PBE0-D3(BJ)/SMD//B3LYP-D4 predicts that hydrolytic Ti–N bond scission by H2O in aqueous solution (oxidised titanium nitride surface modelled as a Ti(OH)3-NHTi(OH)3 cluster) (extra explicit H2O: 3, medium: pure water, reaction: hydrolysis) (remark: this method missed its lab check; the metal has fewer neighbors than in many solids, so may react far more easily than its film; the metal may hold too few waters; ωB97M-V's barriers on metals are below measured ones; forms with a further bridge, which can be much lower, were left out) has a Gibbs energy barrier at 25 °C (largest rise from the reactants or any minimum reached first) of 17.8 kJ/mol and a log10 of the Eyring rate per bond in s⁻¹ (25 °C, in pure water) of 9.7.